DFT results

BaVSe₃ [P6₃/mmc], ↑↓↑↓ spin stacking of (0001) planes
functional: DFT-PBEsol
net magnetization: 0.00 μ_B/atom

CoCu3Al5 [P2/m]
functional: DFT-PBEsol
net magnetization: 0.05 μ_B/atom